Simulation summary

When the aqueous reaction in which water, with the help of ethane-1,2-diamine, splits the Si–C bond of Si(OH)3–CH3 (a cluster model of a low-dielectric-constant organosilicate) (3 extra explicit H2O, [etchant] = 1 M, associative pathway) is calculated with ωB97M-V/C-PCM//B3LYP-D4 (remark: this method missed its lab check; the change with temperature is unreliable), the base-10 logarithm of the per-bond Eyring rate in s⁻¹ at 80 °C and an etchant concentration of 1 mol L⁻¹ is -11.0.
We ran ωB97M-V/C-PCM//B3LYP-D4 on the aqueous cleavage of the P-O bond of PO(OH)2-OSi(OH)3 (a cluster model of phosphosilicate glass) by water (helped by H3PO4) (3 extra explicit H2O, [etchant] = 1 M, associative pathway) (remark: this method missed its lab check; the change with temperature is unreliable) and found that its base-10 logarithm of the per-bond Eyring rate in s⁻¹ at 80 °C and an etchant concentration of 1 mol L⁻¹ is -3.6 and its base-10 logarithm of the per-bond Eyring rate in s⁻¹ at 160 °C and an etchant concentration of 1 mol L⁻¹ is -2.7.
When the aqueous cleavage of the Si-O bond of Si(OSi(OH)3)2F-OSi(OH)3 (a cluster model of SiO2) by acid hydrolysis with H3O⁺ (3 extra explicit H2O, [etchant] = 1 M, associative pathway) is calculated with ωB97M-V/C-PCM//B3LYP-D4 (remark: this method missed its lab check; the change with temperature is unreliable; probably too high, as the hydronium must stay beside the bond), the base-10 logarithm of the per-bond Eyring rate in s⁻¹ at 80 °C and an etchant concentration of 1 mol L⁻¹ is -2.6 and the base-10 logarithm of the per-bond Eyring rate in s⁻¹ at 160 °C and an etchant concentration of 1 mol L⁻¹ is -1.7.
When the aqueous cleavage of the Si-N bond of SiCl(OH)2-NHSiH3 (a cluster model of nitride with leftover Cl) by OH⁻ (3 extra explicit H2O, [etchant] = 1 M, associative pathway) is calculated with ωB97M-V/C-PCM//B3LYP-D4 (remark: this method missed its lab check; the change with temperature is unreliable; a lower path may exist; ωB97M-V's Si-N barriers are far below those from measured etch rates), the base-10 logarithm of the per-bond Eyring rate in s⁻¹ at 80 °C and an etchant concentration of 1 mol L⁻¹ is 1.2.
When the aqueous cleavage of the Si-O bond of C6H18O3Si3 (SMILES C[Si]1(C)O[Si](C)(C)[O:2][Si:1](C)(C)O1, between its mapped atoms) by water (3 further explicit waters, in pure water, direct path with no adduct) is calculated with LC-ωPBE-D3(BJ)/SMD//B3LYP-D4 (remark: this method missed its lab check; the change with temperature is unreliable), the log10(k_Eyring/s⁻¹) per bond at 80 °C in pure water is -9.6 and the log10(k_Eyring/s⁻¹) per bond at 160 °C in pure water is -7.3.
When the aqueous cleavage of the Ge-S bond of Ge(OH)3-SGeH3 (a cluster model of sulfur-passivated germanium) by H2O2 (keeping its O-O bond) (3 extra explicit H2O, [etchant] = 1 M, associative pathway) is calculated with PBE0-D3(BJ)/SMD//B3LYP-D4 (remark: this method missed its lab check; the change with temperature is unreliable), the base-10 logarithm of the per-bond Eyring rate in s⁻¹ at 80 °C and an etchant concentration of 1 mol L⁻¹ is -3.3.
When Si-H bond cleavage in SiH(SiH3)2-H (Si cluster model) by aqueous F⁻ (2 extra explicit H2O, [etchant] = 1 M, associative pathway) is calculated with ωB97M-V/C-PCM//B3LYP-D4 (remark: this method missed its lab check; the change with temperature is unreliable), the base-10 logarithm of the per-bond Eyring rate in s⁻¹ at 80 °C and an etchant concentration of 1 mol L⁻¹ is -5.5.
When the aqueous cleavage of the Si-O bond of Si(CH3)3-OSi(OH)3 (a cluster model of a silylated oxide or low-k film) by F⁻ (3 extra explicit H2O, [etchant] = 1 M, associative pathway) is calculated with ωB97M-V/C-PCM//B3LYP-D4 (remark: this method missed its lab check; the change with temperature is unreliable), the base-10 logarithm of the per-bond Eyring rate in s⁻¹ at 80 °C and an etchant concentration of 1 mol L⁻¹ is -1.9.
When aq. HO2⁻ oxidation of Si(SiH3)2(OH)-SiH3 (Si-Si bond, Si cluster model) (stepwise oxidation, etchant concentration 1 mol/L, no extra explicit H2O) is calculated with DLPNO-CCSD(T)/CBS//B3LYP-D4 plus ωB97M-V/SMD solvation (remark: this method missed its lab check; the change with temperature is unreliable; with so few waters the separated reactants lie too high, so the etchant seems too reactive), the base-10 logarithm of the per-bond Eyring rate in s⁻¹ at 80 °C and an etchant concentration of 1 mol L⁻¹ is 6.4.
We ran DLPNO-CCSD(T)/CBS//B3LYP-D4 plus ωB97M-V/SMD solvation on the aqueous SiH(SiH3)2-H + OH⁻ reaction (Si-H cleavage, Si cluster model) (4 extra explicit H2O, [etchant] = 1 M, associative pathway) (remark: this method missed its lab check; the change with temperature is unreliable) and found that its base-10 logarithm of the per-bond Eyring rate in s⁻¹ at 80 °C and an etchant concentration of 1 mol L⁻¹ is -0.6.
When the aqueous cleavage of the Si-O bond of SiF2-O in the ring SiF2O(SiH2O)3 (a cluster model of SiO2) by F⁻ (3 extra explicit H2O, [etchant] = 1 M, associative pathway) is calculated with r²SCAN-D4/SMD//B3LYP-D4 (remark: this method missed its lab check; the change with temperature is unreliable), the base-10 logarithm of the per-bond Eyring rate in s⁻¹ at 80 °C and an etchant concentration of 1 mol L⁻¹ is 6.9.
We ran PBE0-D3(BJ)/SMD//B3LYP-D4 on aq. HO2⁻ oxidation of SiH2(OH)-Si(OH)3 (Si-Si bond, Si cluster model) (3 extra explicit H2O, [etchant] = 1 M, multistep oxidation pathway) (remark: this method missed its lab check; the change with temperature is unreliable) and found that its base-10 logarithm of the per-bond Eyring rate in s⁻¹ at 80 °C and an etchant concentration of 1 mol L⁻¹ is 7.5.
We ran LC-ωPBE-D3(BJ)/SMD//B3LYP-D4 on the aqueous oxidation of the Si-Si bond of Si(OH)-Si under the dimer of a nine-atom cage cut from Si(100) and capped with H (a cluster model of silicon) by HO2⁻ (3 extra explicit H2O, [etchant] = 1 M, multistep oxidation pathway) (remark: this method missed its lab check; the change with temperature is unreliable) and found that its base-10 logarithm of the per-bond Eyring rate in s⁻¹ at 80 °C and an etchant concentration of 1 mol L⁻¹ is 4.1.
When the aqueous cleavage of the Si-Si bond of SiH2(SiH3)-SiH3 (a cluster model of silicon) by F⁻ with NH4⁺ (3 further explicit waters, etchant at 1 mol/L, its parts already together, associative path) is calculated with DLPNO-CCSD(T)/CBS//B3LYP-D4 plus ωB97M-V/SMD solvation (remark: this method missed its lab check; the change with temperature is unreliable), the log10 of the Eyring rate constant per bond (s⁻¹) at 80 °C and 1 M preassociated etchant is -6.9.
We ran ωB97M-V/C-PCM//B3LYP-D4 on neutral Si–N hydrolysis of Si(NHSiH3)(NH2)2-NHSiH3 (Si3N4 cluster model) in water (3 additional explicit water molecules, pure water, associative mechanism) (remark: this method missed its lab check; the change with temperature is unreliable; ωB97M-V's Si-N barriers are far below those from measured etch rates) and found that its log10(k_Eyring/s⁻¹) per bond at 80 °C in pure water is -1.0 and its log10(k_Eyring/s⁻¹) per bond at 160 °C in pure water is -0.1.
When the aqueous oxidation of the Si-As bond of SiH2(OH)-AsH2 (a cluster model of arsenic-doped silicon) by HO2⁻ (3 extra explicit H2O, [etchant] = 1 M, multistep oxidation pathway) is calculated with PBE0-D3(BJ)/SMD//B3LYP-D4 (remark: this method missed its lab check; the change with temperature is unreliable), the base-10 logarithm of the per-bond Eyring rate in s⁻¹ at 80 °C and an etchant concentration of 1 mol L⁻¹ is 6.5.
When the breaking of the Si-Ge bond in a cluster model of SiGe, SiH(SiH3)2-GeH3, on reaction with F⁻ in the aqueous phase (3 extra explicit H2O, [etchant] = 1 M, associative pathway) is calculated with ωB97M-V/C-PCM//B3LYP-D4 (remark: this method missed its lab check; the change with temperature is unreliable; ωB97M-V's barriers for Ge and SiGe are far above those from measured etch rates), the base-10 logarithm of the per-bond Eyring rate in s⁻¹ at 80 °C and an etchant concentration of 1 mol L⁻¹ is -1.3.
We ran DLPNO-CCSD(T)/CBS//B3LYP-D4 plus ωB97M-V/SMD solvation on HF2⁻-mediated Si–O bond scission in the SiO2 model cluster Si(OH)F2-OSiH3 in water (3 extra explicit H2O, [etchant] = 1 M, associative pathway) (remark: this method missed its lab check; the change with temperature is unreliable) and found that its base-10 logarithm of the per-bond Eyring rate in s⁻¹ at 80 °C and an etchant concentration of 1 mol L⁻¹ is 5.7.
We ran PBE0-D3(BJ)/SMD//B3LYP-D4 on aqueous-phase silicon–nitrogen bond hydrolysis assisted by H3PO4 in silicon nitride modeled as the Si(NHSiH3)2(NH2)-NH2 cluster (3 extra explicit H2O, [etchant] = 1 M, associative pathway) (remark: this method missed its lab check; the change with temperature is unreliable; ωB97M-V's Si-N barriers are far below those from measured etch rates) and found that its base-10 logarithm of the per-bond Eyring rate in s⁻¹ at 80 °C and an etchant concentration of 1 mol L⁻¹ is 2.6 and its base-10 logarithm of the per-bond Eyring rate in s⁻¹ at 160 °C and an etchant concentration of 1 mol L⁻¹ is 4.7.
We ran PBE0-D3(BJ)/SMD//B3LYP-D4 on the aqueous cleavage of the Si-N bond of Si(NH2)3-NHSiH3 (a cluster model of silicon nitride) by water (helped by H3PO4) (3 further explicit waters, etchant at 1 mol/L, associative path) (remark: this method missed its lab check; the change with temperature is unreliable; probably overstates the barrier, as another protonated group would leave first; ωB97M-V's Si-N barriers are far below those from measured etch rates) and found that its base-10 logarithm of the per-bond Eyring rate in s⁻¹ at 80 °C and an etchant concentration of 1 mol L⁻¹ is 1.4 and its base-10 logarithm of the per-bond Eyring rate in s⁻¹ at 160 °C and an etchant concentration of 1 mol L⁻¹ is 3.7.
When the aqueous cleavage of the Si-N bond of SiF3-NHSiH3 (a cluster model of silicon nitride) by acetic acid (3 further explicit waters, etchant at 1 mol/L, associative path) is calculated with ωB97M-V/C-PCM//B3LYP-D4 (remark: this method missed its lab check; the change with temperature is unreliable; ωB97M-V's Si-N barriers are far below those from measured etch rates), the base-10 logarithm of the per-bond Eyring rate in s⁻¹ at 80 °C and an etchant concentration of 1 mol L⁻¹ is 5.2.
When HF attack on a Sc(OH)2(H2O)-NHSc(OH)2(H2O) cluster representing ScN with Sc–N bond rupture in aqueous medium (microsolvated by 3 extra waters, 1 mol/L etchant, metal binds the entering ligand first) is calculated with LC-ωPBE-D3(BJ)/SMD//B3LYP-D4 (remark: this method missed its lab check; the change with temperature is unreliable; the metal has fewer neighbors than in many solids, so may react far more easily than its film; the metal may hold too few waters; ωB97M-V's barriers on metals are below measured ones; forms with a further bridge, which can be much lower, were left out), the base-10 logarithm of the per-bond Eyring rate in s⁻¹ at 80 °C and an etchant concentration of 1 mol L⁻¹ is 3.6.
We ran r²SCAN-D4/SMD//B3LYP-D4 on NH3 attack on a Si(OH)3-OSiH3 cluster representing SiO2 with Si–O bond rupture in aqueous medium (3 extra explicit H2O, [etchant] = 1 M, associative pathway) (remark: this method missed its lab check; the change with temperature is unreliable) and found that its base-10 logarithm of the per-bond Eyring rate in s⁻¹ at 80 °C and an etchant concentration of 1 mol L⁻¹ is -4.0.
When H3O⁺-assisted cleavage of the Si–N bond by HF in water for the Si(NH2)3-NHBH2 cluster model of SiBN (associative mechanism, 3 additional explicit waters, preformed etchant complex at 1 mol/L) is calculated with r²SCAN-D4/SMD//B3LYP-D4 (remark: this method missed its lab check; the change with temperature is unreliable; probably overstates the barrier, as another protonated group would leave first; ωB97M-V's Si-N barriers are far below those from measured etch rates), the log10 of the Eyring rate constant per bond (s⁻¹) at 80 °C and 1 M preassociated etchant is -3.5.